Computed values

Rb4Au2BiP [Amm2, orthorhombic] by r2SCAN+rVV10 → hole eff. mass (c direction) 1.5 m₀, b-axis hole effective mass 1.6 m₀, hole mass along the a-axis 2.8 m₀
K4Pa3SnO12 [Im-3m, cubic] by DFT-r2SCAN → potassium electric field gradient (V_zz) -1.03 ×10²¹ V/m², EFG asymmetry (K) 0.00, absolute value of the nuclear quadrupole coupling constant of potassium 1.50 MHz, position of the highest-frequency peak in the potassium NQR spectrum 0.748 MHz, tin electric field gradient (V_zz) 0.00 ×10²¹ V/m²